First-principles data

According to r²SCAN+rVV10, YNi4P2 (yttrium nickel phosphide) [P42/mnm] has a spin polarisation of the current, negative for the minority spin of 0.0 %, a root-mean-square Fermi velocity of 2.23 10⁵ m/s, a lowest plasma frequency of any direction of 2.47 eV, a resistivity times mean free path of 16.8 10⁻¹⁶ Ω m², a resistivity times mean free path, along the best axis of 13.1 10⁻¹⁶ Ω m² and a resistivity times mean free path, along the worst axis of 19.5 10⁻¹⁶ Ω m².

At the r2SCAN meta-GGA level, intermetallic BaMgGa [Pnma] shows a spin polarisation of the current, negative for the minority spin of 3 %, a lowest plasma frequency of any direction of 2.33 eV, a highest plasma frequency of any direction of 2.82 eV, a resistivity times mean free path of 24.5 10⁻¹⁶ Ω m², a resistivity times mean free path, along the best axis of 20.9 10⁻¹⁶ Ω m² and a resistivity times mean free path, along the worst axis of 32.7 10⁻¹⁶ Ω m².

According to r2SCAN meta-GGA, Nb5B8Cl2 [R-3m] has a spin polarisation of the current, negative for the minority spin of 0.0 % and a difference between the highest and the lowest plasma frequency of 4.97 eV.

At the r2SCAN meta-GGA level, 1T-TaSe2 [P-3m1] shows a spin polarisation of the current, negative for the minority spin of 0.0 %, a lowest plasma frequency of any direction of 2.69 eV, a highest plasma frequency of any direction of 5.24 eV, a resistivity times mean free path of 14.6 10⁻¹⁶ Ω m², a resistivity times mean free path, along the best axis of 11.4 10⁻¹⁶ Ω m² and a resistivity times mean free path, along the worst axis of 33.2 10⁻¹⁶ Ω m².

According to r2SCAN meta-GGA, intermetallic PaSc3Cd4 [Im-3m] has a spin polarisation of the current, negative for the minority spin of -33 %, a lowest plasma frequency of any direction of 2.99 eV, a highest plasma frequency of any direction of 2.99 eV, a resistivity times mean free path of 20.9 10⁻¹⁶ Ω m², a resistivity times mean free path, along the best axis of 20.9 10⁻¹⁶ Ω m² and a resistivity times mean free path, along the worst axis of 20.9 10⁻¹⁶ Ω m².

According to r²SCAN+rVV10, PtBe12 [I4/mmm] has a spin polarisation of the current, negative for the minority spin of 0.0 %, a root-mean-square Fermi velocity of 6.75 10⁵ m/s, a lowest plasma frequency of any direction of 3.67 eV, a resistivity times mean free path of 19.7 10⁻¹⁶ Ω m², a resistivity times mean free path, along the best axis of 13.4 10⁻¹⁶ Ω m² and a resistivity times mean free path, along the worst axis of 25.8 10⁻¹⁶ Ω m².

According to r2SCAN meta-GGA, Nb2CP [P63/mmc] has a spin polarisation of the current, negative for the minority spin of 0.0 %.

According to r2SCAN meta-GGA, Mo3AlSi5 (molybdenum aluminum silicide) [C2] has a spin polarisation of the current, negative for the minority spin of 0.0 %, a lowest plasma frequency of any direction of 1.70 eV, a highest plasma frequency of any direction of 3.65 eV, a resistivity times mean free path of 29.8 10⁻¹⁶ Ω m², a resistivity times mean free path, along the best axis of 14.5 10⁻¹⁶ Ω m² and a resistivity times mean free path, along the worst axis of 66.1 10⁻¹⁶ Ω m².